First-principles data

PBEsol+DMFT gives MnCo3 (P-6m2) a largest paramagnetic-state d-shell local moment at long times of 0.564 μ_B and a largest instantaneous d-shell magnetic moment of 2.119 μ_B.